First-principles data

TaIrSi in No. 62; r2SCAN+SOC; formation energy -0.87 eV per atom
ZrNbSe₄ in No. 10, two-dimensional crystal, 1-layer; LDA (remark: doubtful: it includes the strain energy of another functional's geometry); formation energy -1.00 eV per atom
Zr₃TiMo₂N₆ in No. 12; OFR2 (remark: doubtful: it includes the strain energy of another functional's geometry); formation energy -1.26 eV per atom
TaNbO₅ in No. 26; PBEsol; formation energy -2.75 eV per atom
Nb₈Fe in No. 69; HSE06 (remark: doubtful: it includes the strain energy of another functional's geometry); formation energy 0.15 eV per atom
ordered In₀.₅Al₀.₅N in No. 33; PET-OMat-S (machine-learned potential); formation energy -0.70 eV per atom
HgGa₂Se₂ in No. 12; PBEsol; formation energy -0.39 eV per atom
GaAl3As2SbP in Pm; r²SCAN; formation energy -0.49 eV per atom
Cr₈Ru in No. 139; HSE06 (remark: doubtful: it includes the strain energy of another functional's geometry); formation energy 0.96 eV per atom
SrTiF₆ in No. 225; r²SCAN; formation energy -3.92 eV per atom
In₂Te₅ in No. 12; LDA (remark: doubtful: it includes the strain energy of another functional's geometry); formation energy -0.16 eV per atom [observed: In2Te5 (phase not stated): formation enthalpy -175.3 kJ/mol, or -0.2596 eV/atom (298.15 K)]
HfZrTaS6 in Cm, sheet, 1 layer; PET-OMat-S (machine-learned potential) (remark: doubtful: it includes the strain energy of another functional's geometry); formation energy -1.38 eV per atom
AuGaTe₃ in No. 2; r²SCAN (remark: doubtful: it includes the strain energy of another functional's geometry); formation energy -0.16 eV per atom
Sn₃PtS₈ in No. 164; PET-MAD-S 1.6+D3(BJ) (machine-learned potential); formation energy -0.59 eV per atom
YbRu2Si2 in I4/mmm; PBEsol; formation energy -0.81 eV per atom
RhNiCuGa in No. 216; HSE06 (remark: doubtful: it includes the strain energy of another functional's geometry); formation energy -0.43 eV per atom
SrNa2SeS in C2/m; PBEsol+D3(BJ) (remark: doubtful: it includes the strain energy of another functional's geometry); formation energy -1.65 eV per atom
Ag₃Ga₂AlSeS₅ in No. 1; r²SCAN; formation energy -0.71 eV per atom
CaCuAs in P-6m2; PBEsol; formation energy -0.79 eV per atom
Co₂PtNi₃ in No. 166; PBEsol; formation energy -0.03 eV per atom
La₃LuCr₄C₂Si₄ in No. 38; r²SCAN; formation energy -0.40 eV per atom
La₈AgGa₂ in No. 12; r²SCAN; formation energy -0.30 eV per atom
Fe3Ge2 in R-3m; PBEsol; formation energy -0.20 eV per atom
Cd₄Al₃GaBi₄Te₄ in No. 160; BEEF-vdW (remark: doubtful: it includes the strain energy of another functional's geometry); formation energy -0.17 eV per atom